Computed values

At the optPBE-vdW level, BaSr3Ni4Si4 [I4mm] (+2.25% biaxial strain in the (100) plane, other dimensions held) shows a DOS near EF (about ±0.4 eV) of 0.728 states/eV per atom, a strain-induced change in total energy of 4.998 meV atom⁻¹ and an average of the two in-plane principal stresses (tension taken as positive) of 1.446 GPa.
According to HSE12, ordered Mg₁.₅Zn₀.₅YSi₂ [Fmmm, orthorhombic] has a DOS near EF (about ±0.4 eV) of 0.229 states/eV per atom, a VRH shear modulus G of 46.45 GPa, a Young's modulus E in the Hill approximation of 116.4 GPa, an ω_max(Γ) of the simulation cell of 492.8 cm-1, a Voigt-Reuss-Hill Poisson ratio ν_VRH of 0.253 and a longitudinal acoustic velocity (polycrystalline average) of 6.187 km/s.